DFT results

At the HSE06 (partly with r2SCAN force constants) + T-matrix and Boltzmann transport level, Hf_{Ga} in rhombohedral IGZO (ZnInGaO4) [R3m, #160] (ordered model, q = +1, n_def = 1×10²⁰ cm⁻³, without phonon-carrier scattering) (remark: the same calculation in r2SCAN missed its lab check on dopants that give free carriers; the real, disordered material conducts heat much less well) shows an average mass-only phonon-defect scattering rate at 1.5 THz of 1.7 ns⁻¹.